First-principles data

In3Ga4AlN8 (R3m, #160), lead dopant on an indium site (site 2 of 3), 1 in 9; TM; calculated gap between the highest occupied and lowest unoccupied levels: 0.000 eV
LiTaCoAl (F-43m, #216), neutral tantalum vacancy defect, 32-atom cell; DD-RSH-CAM (remark: doubtful: the moment doesn't fit the electron count, so bands are partly filled on this k-mesh); calculated gap between the highest occupied and lowest unoccupied levels: 0.000 eV; cell spin magnetic moment: 10.25 μ_B; largest local magnetic moment (spin contribution): 2.038 μ_B
Ba2WO5 (Pnma, #62), iron dopant on a tungsten site, 1 in 4; DSH; calculated gap between the highest occupied and lowest unoccupied levels: 2.907 eV; cell spin magnetic moment: 4 μ_B; largest local magnetic moment (spin contribution): 3.690 μ_B
SnSi7 (Pmm2, #25), phosphorus dopant on a silicon site (site 4 of 7), 1 in 28; mBEEF; calculated gap between the highest occupied and lowest unoccupied levels: 0.000 eV